DFT results

According to r2SCAN meta-GGA, wurtzite lanthanum nitride (space group P6$_{3}$mc, #186) has a density of 5.79 g/cm³, an energy above competing phases of 26 meV/atom and a cohesive energy of 5.86 eV/atom. As measured, LaN (Fm-3m) has a density of 6.813 g/cm³ (X-ray) and a cohesive energy of 6.26 eV per atom.